[PET-OMat-S (machine-learned potential)] NbTa (No. 129), P4/nmm ordering, 75% unlike pairs: energy per atom referenced to the P4/nmm-ordered phase with 25% unlike pairs = 2.390 meV per atom